* a-Al₂O₃ (7.2 F/nm²), surface Al atom (bonded to 4 O and F; 6.3 Å below the adsorbate-free surface's top heavy atom) beside intact adsorbed MgCp2, coverage 0.90 per nm²: r²SCAN ΔSCF on r²SCAN+rVV10 geometries (remark: its lab check passed, but had no case like this; one small patch, and a learned potential made the glass; the surface is metastable, as it has a lower form; partly dissociated, with a bond stretched by over 18%; its calibration, in a metal, may not carry over; a bond of the surface opens) core-level Al 2p3/2 binding energy (from the vacuum level of the adsorbate-free surface, calibrated to one measured line) 80.73 eV